First-principles data

| crystal | symmetry | system | method | result |
|---|---|---|---|---|
| RhPt2Cu4Ni | I4/mmm | -1.5% biaxial strain in the (001) plane, other dimensions held | HISS+SOC | calculated band gap E<sub>g</sub> 0.00 eV |
| TiTaFeCo | F-43m, No. 216 | (001)-plane biaxial strain: -3%, cell clamped out of plane | mBEEF | net magnetic moment μ 0.47 μ_B/atom |